DFT (PBEsol) predicts that BaSeWO6 (space group P3) (remark: doubtful) has a harmonic mean of the directional hole effective masses of 3.866 m_0.